First-principles data

Q: What does r²SCAN give for the Sc-Mg-Rh compound Sc$_2$MgRh$_3$ in P-3m1?
A: The interband ε2 (0.5 eV) is 54, the interband ε2 (0.75 eV) is 45, the interband ε2 (1 eV) is 50, the interband ε2 (1.25 eV) is 34, the interband ε2 (1.5 eV) is 22 and the interband ε2 (2 eV) is 13.